Calculated properties

PBE+D4 predicts that Al substituting for Si (5-fold site) in SrHg2Si2 [Imm2] (under -1.2% of biaxial strain in the (001) plane (on the ordered crystal's own axes), 7.14% Al) has a DOS near E$_{F}$ (about ±0.4 eV) of 0.291 states/eV per atom.
DFT-PBEsol predicts that Ta3C2N [R32] has a DOS near E$_{F}$ (about ±0.4 eV) of 0.607 states/eV per atom, a polycrystalline shear modulus in the Voigt-Reuss-Hill approximation of 194.2 GPa, a VRH-averaged elastic modulus E of 486.2 GPa, a highest zone-center phonon frequency of the computed cell of 606.4 cm^-1, a mixing energy relative to TaN and TaC in the P$\bar{6}$m2 structure of -24.20 meV/atom and a Poisson's ratio (Hill) of 0.252.
AM05 gives cubic LaTiO$_{3}$ [Pm$\bar{3}$m] a DOS near E$_{F}$ (about ±0.4 eV) of 0.460 states/eV per atom.
DFT-r2SCAN predicts that Sb substituting for P (3-fold site) in MoNiP [P-62m] (1 in 9) has a DOS near E$_{F}$ (about ±0.4 eV) of 0.671 states/eV per atom.
DFT-PBEsol predicts that Pt$_{8}$In$_{2}$As [P4/mmm] has a DOS near E$_{F}$ (about ±0.4 eV) of 0.467 states/eV per atom.
DFT-PBEsol gives Ag$_{5}$CuSn$_{2}$ [Pm] (+0.8% biaxial strain in the (001) plane, indexed on the ordered cell) a DOS near E$_{F}$ (about ±0.4 eV) of 0.268 states/eV per atom.
DFT-r2SCAN predicts that the In$_\text{Si}$ defect (site 4 of 4) in MoSi$_{2}$C$_{3}$ [P3m1] (6.25% In doping) has a DOS near E$_{F}$ (about ±0.4 eV) of 0.297 states/eV per atom.
DFT (LDA) predicts that TaTi4C5 [R-3m] has a DOS near E$_{F}$ (about ±0.4 eV) of 0.217 states/eV per atom.